Computed values

Within binary-encounter-Bethe (BEB) theory on Hartree-Fock orbitals with an ωB97M-V threshold, gaseous SF6 (name: sulfur hexafluoride) (remark: not checked against measurements; its ionization threshold is unsure) is found to have an electron energy at the peak of the ionization cross section of 130 eV. Within PBEsol, the polar Pca2₁ phase of ZrO2 with 3.12 cat.% Mg and compensating vacancies on 1.56% of O sites ((001) film at +1% biaxial strain, one quasi-random Zr31MgO63 cell, single domain, axis 1 the long one and 3 along the polarization as counted from fluorite) (remark: not checked against measurements) is found to have an elastic constant C44 of 74 GPa, an elastic constant C55 of 68 GPa and an elastic constant C66 of 100 GPa. Within B2GP-PLYP-D3(BJ)//ωB97X-D3(BJ), the gas-phase DEA channel ZnF(NH2) + e⁻ → ZnF⁻ + NH2 (remark: not checked against measurements) is found to have a thermochemical threshold energy at 0 K of 1.57 eV. Within r²SCAN, a H_i center in sinoite (disilicon dinitride oxide) (charge +1, C1 symmetry, atom: the defect's H, with 1 N as neighbours) is found to have a distance H···O (to the nearest acceptor that the N-H faces) of 2.41 Å, a distance N···O (to the nearest acceptor that the N-H faces) of 2.69 Å and an angle N-H···O (to the nearest acceptor that the N-H faces) of 94 degrees. Within ωB97M-V//ωB97X-D3(BJ), the gas-phase dissociative electron attachment e⁻ + SiO → Si⁻ + O (remark: not checked against measurements) is found to have a thermochemical threshold energy at 0 K of 6.97 eV. a free-standing rock-salt (Fm-3m) MgO(210) slab with 16 cation layers (bare) was studied in r2SCAN+rVV10 (remark: not checked against measurements), where its mean bond length in cation layer 1 (counted from the surface, mean of both faces) equals 2.033 Å, its mean bond length in cation layer 2 (counted from the surface, mean of both faces) equals 2.044 Å, its mean bond length in cation layer 3 (counted from the surface, mean of both faces) equals 2.093 Å, its mean bond length in cation layer 4 (counted from the surface, mean of both faces) equals 2.089 Å, its mean bond length in cation layer 5 (counted from the surface, mean of both faces) equals 2.102 Å and its mean bond length in cation layer 6 (counted from the surface, mean of both faces) equals 2.087 Å. Within rev-vdW-DF2, SiHCl2_ad on the Si termination of tetragonal MoSi2(112) already bearing Mo adatoms at an areal density of 19.4 nm⁻² (1.24 nm² cell) (remark: this method missed its lab check on clean surfaces; a pose with a barely broken bond is lower; an adsorbed state may be short-lived) is found to have a formation energy (against HCl(g), SiH4(g) and H2(g)) of -4.29 eV. gaseous Ta(SiH3)F4⁻ (doublet, anion of: tetrafluoro(silyl)tantalum) was studied in ωB97X-D3(BJ), where its lowest Hirshfeld spin population on one F atom equals 0.00 and its highest Hirshfeld spin population on one F atom equals 0.07. Within HSE06-D3(BJ)//r2SCAN+rVV10, the reaction O-H* + MoCl5 → O-MoCl4* + HCl at a full inhibitor layer of 1-octanethiol (bound by OctSH + OH* → C8H17S* + H2O; 4.5 per nm²) on amorphous Al2O3 with 7.2 OH/nm² (1.11 nm² cell) (remark: not checked against measurements; a higher saddle may lie on the way; from a constrained structure, not a true saddle; its electronic state is in doubt; one patch of a glass that a learned potential made; the slab has a lower form) is found to have a transition-state energy (relative to the separated reactants) of 1.74 eV, an activation barrier (from the adsorbed state) of 2.28 eV and a shift of the transition-state energy by the inhibitor (inhibited less uninhibited surface, each at its best site) of 3.18 eV. Within rev-vdW-DF2, CH3CHCH on the Si-terminated IrSi(011) surface (axes b < a < c) is found to have a net Bader charge on the adsorbate of -1.27 e, a work function change on adsorption (one adsorbate per 1.57 nm²) of -0.17 eV and a highest harmonic wavenumber of the adsorbate of 3001 cm-1. Within ωB97X-D3(BJ), the gas-phase insertion SiH3N(CH3)2 + SiH2 → CH3N(CH3)SiH2SiH3 is found to have a reaction entropy at 298 K and 1 bar of -147.2 J/(mol K) and a zero-point contribution to the reaction enthalpy of 14.0 kJ/mol. the gas-phase reaction GeH3(NH2) → GeH3 + NH2 was studied in a collision-limit estimate on r2SCAN-D4//PBE0-D3(BJ) (remark: not checked against measurements), where its log10 of an upper bound on the high-pressure rate constant in s⁻¹ (200 °C) equals -18.3, its log10 of an upper bound on the high-pressure rate constant in s⁻¹ (300 °C) equals -12.0 and its log10 of an upper bound on the high-pressure rate constant in s⁻¹ (400 °C) equals -7.6.